{"formula": "orthorhombic HfMoO₄(100) surface", "sg": "Cmmm", "xc": "r2SCAN", "surface energy [J/m²]": 1.20}
{"formula": "Ca3UAs4", "sg": "I4/mmm", "xc": "r²SCAN+rVV10", "volume [Å³ per atom]": 25.1}
{"formula": "rhombohedral Mg₃Al₂Se₆", "sg": "R3", "case": "ion: Mg, by: vacancy, directions: 1", "xc": "a learned potential (on structures that it relaxed and DFT didn't)", "migration barrier for Mg by vacancies along the easiest path, by a learned potential [eV]": 0.85}
{"formula": "Mn5ZnGa4", "sg": "P4/mmm", "case": "(111) surface", "xc": "r2SCAN", "surface energy [J/m²]": 1.38}
{"formula": "tetragonal PdCu₃Au₄", "sg": "P4/mmm", "xc": "derived from r²SCAN and from the RPA on formation and cohesion (on r²SCAN's orbitals)", "disagreement between the RPA's formation energy and the functional's [eV per atom]": 0.02}
{"formula": "beta-NaFeO2-type magnesium silicon nitride(100) surface", "xc": "r²SCAN+rVV10", "ionization energy [eV]": 4.95}
{"formula": "monoclinic CdSbAs(111) surface", "sg": "C2", "xc": "r²SCAN+rVV10", "surface energy [J/m²]": 0.56}
{"formula": "rhombohedral TlInSe₂ (thallium indium diselenide)", "sg": "R3̄m", "case": "(0001) facet", "xc": "r²SCAN+rVV10", "ionization energy [eV]": 4.21}